DFT results

When an orthorhombic (Pca2_1) Hf₀.₅Zr₀.₅O₂(001) ferroelectric capacitor with Ti-terminated TiN(111) electrodes at zero bias (8 cation planes thick, ordered alloy, rock-salt TiN strained to fit the film, single domain, polarization counted from cubic fluorite, with Ga in place of all the outermost cations and 1/2 O removed for each outermost cation at its top interface, polarized toward the top interface, at the interface that the polarization points away from) is calculated with r2SCAN+rVV10 (remark: not checked against measurements; an interface reacted), the number of contacts per unit area between film O and electrode Ti atoms is 22.7 per nm², the d_min(O_film–Ti_electrode) is 2.08 Å, the average O(film)–Ti(electrode) contact distance is 2.16 Å, the number of contacts per unit area between film Zr and electrode Ti atoms is 12.6 per nm², the d_min(Zr_film–Ti_electrode) is 2.93 Å and the average Zr(film)–Ti(electrode) contact distance is 3.43 Å.